{"compound": "W2B", "space_group": "I4/mcm", "system": "-1% biaxial strain in the (001) plane", "method": "DFT (PBE)", "strain normal to the (001) plane [%]": 0.953}
{"compound": "IrAgCuAl9", "space_group": "P4mm", "system": "+1.5% biaxial strain in the (001) plane", "method": "DFT (PBEsol)", "strain normal to the (001) plane [%]": -1.347}
{"compound": "CNa₂Ni₂S", "space_group": "#99", "system": "(001)-plane biaxial strain: +1%", "method": "DFT (PBEsol)", "strain normal to the (001) plane [%]": -1.242}
{"compound": "ordered GaP₀.₅Sb₀.₅", "space_group": "#115", "system": "(001)-plane biaxial strain: +1.2%", "method": "DFT (PBE)", "strain normal to the (001) plane [%]": -0.987}
{"compound": "Pb4SnSe5", "space_group": "I4/mmm", "system": "+3% biaxial strain in the (001) plane", "method": "DFT (PBEsol)", "strain normal to the (001) plane [%]": -0.435}
{"compound": "Zn5S4Se", "space_group": "I-4m2", "system": "+2.4% biaxial strain in the (001) plane", "method": "r2SCAN meta-GGA", "strain normal to the (001) plane [%]": -2.853}
{"compound": "Sr2HfRuO6", "space_group": "I4/m", "system": "+1% biaxial strain in the (001) plane", "method": "DFT (PBEsol)", "strain normal to the (001) plane [%]": -0.522}
{"compound": "Ru-Al compound RuAl₂", "space_group": "#139", "system": "(001)-plane biaxial strain: -0.5%", "method": "DFT (PBEsol)", "strain normal to the (001) plane [%]": 0.418}
{"compound": "Cu₂GePbSe₄", "space_group": "#82", "system": "(001)-plane biaxial strain: -1.5%", "method": "DFT (PBE)", "strain normal to the (001) plane [%]": 2.038}
{"compound": "GaS₂Se₂V", "space_group": "#115", "system": "(001)-plane biaxial strain: -3%", "method": "PBE+D3(BJ)", "strain normal to the (001) plane [%]": 1.988}
{"compound": "rutile magnesium fluoride", "space_group": "#136", "system": "(001)-plane biaxial strain: +1%", "method": "DFT (PBE)", "strain normal to the (001) plane [%]": -0.588}
{"compound": "stannite copper zinc germanium selenide", "space_group": "#121", "system": "(001)-plane biaxial strain: +1%", "method": "DFT (PBEsol)", "strain normal to the (001) plane [%]": -1.263}